We ran DFT (r2SCAN) on rhombohedral La3InO6 in R-3 and found that its density ρ is 6.17 g cm⁻³, its energy relative to competing phases is 32 meV/atom and its cohesion energy is 6.33 eV atom⁻¹.